Calculations on Ir1 Mn2 (Cmcm) with DFT (r2SCAN) yield a mass density of 12.10 g/cc, an atomization energy per atom of 4.94 eV per atom and a density of states at the Fermi energy of 0.447 per eV per atom.

Calculations on Al1 Mo4 N8 (P$\bar{3}$) (spin-restricted) with DFT (r2SCAN) yield a mass density of 4.74 g/cc and an atomization energy per atom of 5.43 eV per atom.

With DFT (r2SCAN), we obtain for Co4 Ge1 Nb5 (C2/m) a mass density of 8.87 g/cc, a decomposition energy ΔE$_d$ (compound minus competing phases) of 88 meV atom⁻¹, an atomization energy per atom of 5.65 eV per atom and a density of states at the Fermi energy of 0.66 per eV per atom.

With r²SCAN+U, we obtain for SrCuCrF6 (P-1) a mass density of 4.43 g/cc and a decomposition energy ΔE$_d$ (compound minus competing phases) of 52 meV atom⁻¹.

With DFT (r2SCAN), we obtain for Zn3Be2O5 (C2) a mass density of 5.15 g/cc, a decomposition energy ΔE$_d$ (compound minus competing phases) of 51 meV atom⁻¹ and an atomization energy per atom of 4.74 eV per atom.

Calculations on YFe (I41/amd) with DFT (r2SCAN) yield a mass density of 5.43 g/cc, a decomposition energy ΔE$_d$ (compound minus competing phases) of 131 meV atom⁻¹, an atomization energy per atom of 4.27 eV per atom and a density of states at the Fermi energy of 0.72 per eV per atom.

With r²SCAN+rVV10, we obtain for Mg1 Mo2 Se6 W1 (Imm2) a mass density of 7.13 g/cc, a decomposition energy ΔE$_d$ (compound minus competing phases) of 152 meV atom⁻¹ and an atomization energy per atom of 4.53 eV per atom.

Calculations on MgGe(BO3)2 (R-3) with DFT (r2SCAN) yield a mass density of 4.10 g/cc, a decomposition energy ΔE$_d$ (compound minus competing phases) of -3 meV atom⁻¹ and an atomization energy per atom of 5.98 eV per atom.

Calculations on Ga1 Mn4 V3 (P4/mmm) with DFT (r2SCAN) yield a mass density of 6.80 g/cc, a decomposition energy ΔE$_d$ (compound minus competing phases) of -6 meV atom⁻¹, an atomization energy per atom of 3.99 eV per atom and a density of states at the Fermi energy of 0.36 per eV per atom.

With r²SCAN+U, we obtain for Ag1 Cr1 O4 V1 (Pmmn) a mass density of 5.10 g/cc and a decomposition energy ΔE$_d$ (compound minus competing phases) of 136 meV atom⁻¹.

With r²SCAN+rVV10, we obtain for LaMg2AsS5 (Cc) a mass density of 3.78 g/cc, a decomposition energy ΔE$_d$ (compound minus competing phases) of 59 meV atom⁻¹ and an atomization energy per atom of 4.39 eV per atom.

Calculations on AgCo(SeO3)2 (R3) with r²SCAN+U yield a mass density of 5.37 g/cc and a decomposition energy ΔE$_d$ (compound minus competing phases) of 101 meV atom⁻¹.